First-principles data

Zr3Te4 (space group C2/m) was studied in r²SCAN+rVV10, where its unscreened free-electron (Drude) plasma energy equals 2.15 eV, its unscreened plasma energy (minimum over polarisation directions) equals 1.36 eV, its energy of the lowest plasmon mode equals 17.91 eV, its solar energy absorption of an opaque layer equals 58 %, its visible transmittance T_vis at a film thickness of 10 nm equals 45 % and its hyperbolic window width equals 0.00 eV.

Within r²SCAN, La12InSi6 (space group Im-3) is found to have a single-crystal elastic constant C11 of 75.5 GPa, a single-crystal elastic constant C12 of 23.8 GPa and a single-crystal elastic constant C44 of 11.1 GPa.

C18H18N8NiO2 (space group P-1) was studied in r²SCAN+rVV10, where its Ni magnetic moment equals 1.65 μ_B.

Within r²SCAN, BaNiGe3 (space group I4mm) is found to have a number of 4p electrons per germanium atom in filled states of 2.9 and a mean energy of the filled germanium 4p states measured from the Fermi level of -3.07 eV.